| Compound | Symmetry | Theory | Calculated band gap [eV] |
|---|---|---|---|
| Gd$_2$NF$_3$ | Ibam | hybrid DFT (HSE06) | 4.05 |
| RbNaRuO$_4$ | P2$_1$/m | hybrid DFT (HSE06) | 2.64 |
| RbNa$_2$PO$_4$ | I-42m | DFT (r2SCAN) | 4.94 |
| Mg$_2$IBr$_3$ | P-3m1 | hybrid DFT (HSE06) | 5.26 |